DFT results

According to DFT (PBEsol), the Ca-Mg-Pt compound CaMg2Pt3 (space group P4/mmm) (in the unit cell of CaMg2Au3) (remark: without LO-TO splitting) has an ω_max(Γ) of 260 cm^-1.

At the DFT (r2SCAN) level, Cd2HgS3 (cadmium mercury sulfide) (space group Cmc21) (remark: without LO-TO splitting) shows an ω_max(Γ) of 293 cm^-1.

According to DFT (r2SCAN), BAl2N3 (space group Cc) ((100) biaxial strain, ε = +2%) (remark: without LO-TO splitting) has an ω_max(Γ) of 845 cm^-1.

At the DFT (PBEsol) level, SrAgF4 (strontium silver fluoride) (space group I4/mcm) (in the unit cell of CaAgF4) (remark: without LO-TO splitting) shows an ω_max(Γ) of 474 cm^-1.

At the rVV10 level, BiSbSeTe2 (space group P2/m) (remark: without LO-TO splitting) shows an ω_max(Γ) of 157 cm^-1.

At the DFT (PBEsol) level, Li2AlF6 (space group P-3m1) (remark: without LO-TO splitting) shows an ω_max(Γ) of 618 cm^-1.

According to MACE-MPA-0 (machine-learned potential), Sr2K2NiO2S2 (space group I4/mmm) (in the unit cell of Sr2K2NiO2Se2) (remark: without LO-TO splitting) has an ω_max(Γ) of 360 cm^-1.

At the DFT (r2SCAN) level, Na2PbI4 (sodium lead iodide) (space group Cmmm) (+2.4% biaxial strain parallel to (001), zero out-of-plane strain) (remark: without LO-TO splitting) shows an ω_max(Γ) of 147 cm^-1.

At the DFT (PBEsol) level, Sc3S2 (scandium sulfide) (space group R-3m) (+6.75% [11-20]/[0001] shear strain) (remark: without LO-TO splitting) shows an ω_max(Γ) of 371 cm^-1.

According to DFT (PBEsol), the Ru-Cu-Ir compound RuCuIr2 (space group Fm-3m) (remark: without LO-TO splitting) has an ω_max(Γ) of 200 cm^-1.

According to DFT (r2SCAN), Al3PAs2 (space group I-4m2) ((110) biaxial strain, ε = -0.8%) (remark: without LO-TO splitting) has an ω_max(Γ) of 437 cm^-1.

At the DFT (PBEsol) level, LuBiO2S (space group P3m1) (remark: without LO-TO splitting) shows an ω_max(Γ) of 452 cm^-1.